## amorphous InGaZnO4 of low density (5.24 g/cm³), In atom (bonded to 6 O; 3.85 Å from the defect) at an O vacancy holding one H (charge -1; as H on metal; the missing O was bonded to 2 In, 1 Ga and 1 Zn; nearest metals Zn at 1.8 Å, Ga at 1.9 Å, In at 2.0 Å, In at 2.6 Å and In at 3.8 Å)
DFT (r2SCAN) results
remark: such values missed their lab check, which had only other elements; a learned potential made the glass; it may ionize in a larger cell; metals trap two of the electrons, and in HSE06 such forms are almost never as stable as charge +1
quadrupole coupling C_Q of ¹¹⁵In: -173 MHz
field-gradient asymmetry η: 0.88